AlBrI₂ [P1̄, #2], external pressure of 4 GPa by HSE06+D3 -> volume 31.3 Å³/atom
strontium lanthanum ruthenium oxide Sr₂LaRuO₆ [P4/mmm, #123] by SevenNet-0 (machine-learned potential) -> E_form -2.14 eV/atom
zirconium cadmium antimonide ZrCd₂Sb [I4̄m2, #119] by GGA-PBEsol -> Debye temperature from elastic constants 269.4 K
Cu₂SiSe₂Te [Imm2, #44] by PET-OMat-S (machine-learned potential) (remark: without LO-TO splitting) -> highest Γ-point phonon frequency 391 cm⁻¹
NbHfSi₄C₆ [Cm, #8] by MS2 -> average DOS within approximately ±0.4 eV of the Fermi level 0.298 states/eV per atom
NbPd₂ intermetallic [Immm, #71], +3% [100] uniaxial strain by PBEsol+DMFT -> largest long-lived d-shell local moment in the paramagnetic state 0.137 μB, maximum equal-time d-shell moment 1.773 μB, ratio of the quasiparticle effective mass to the band mass 1.130
Y₂ScNi₉ intermetallic [R3̄m, #166] by BEEF-vdW -> theoretical energy gap 0.00 eV
Cu2ZnTiS2Se2 [Fmm2] by GGA-PBEsol (remark: without LO-TO splitting) -> highest Γ-point phonon frequency 401 cm⁻¹
C₁₁H₁₂FAtN₄O₃ [P1, #1] by r²SCAN+D3(BJ) (remark: doubtful: the cell isn't fully relaxed) -> volume 10.1 Å³/atom
Ru₂Pt₂GeSi₃ [Pm, #6] by GGA-PBEsol -> average DOS within approximately ±0.2 eV of the Fermi level 0.128 states/eV per atom
CH₄Bi₂O [P4̄2₁m, #113], external pressure of 3 GPa by HSE06+D3(BJ) -> average DOS within approximately ±0.4 eV of the Fermi level 0.151 states/eV per atom
Mg₂PdCu₃ intermetallic [R3̄m, #166] by EAM (force field) -> Hill-averaged shear modulus G_H 35.81 GPa, Hill-averaged Young's modulus 96.51 GPa, elastic tensor component C11 150.2 GPa, elastic tensor component C12 79.22 GPa, elastic tensor component C13 81.29 GPa, elastic tensor component C33 167.8 GPa
C₁₄H₁₄N₄O₆ [P1̄, #2], +1.2% [010] uniaxial strain by r²SCAN+D3(BJ) -> theoretical smallest direct gap 2.264 eV
NbHf2Se2Te4 [P3m1], on the lattice of NbMo2Se2Te4 by DFT-LDA -> theoretical energy gap 0.00 eV
LaPt₂Al₂ intermetallic [P4/nmm, #129] by SevenNet-0 (machine-learned potential) -> volume 19.7 Å³/atom
KSrAs [P4/nmm], on the lattice of KSrSb by DD-RSH-CAM -> theoretical energy gap 1.25 eV